DFT results

Pt$_3$Mg (space group I4/mmm) by EAM (force field) → bulk modulus 222 GPa
MnCo$_2$Ni$_8$ (space group C2/m) by MACE-MPA-0 (machine-learned potential) → bulk modulus 193 GPa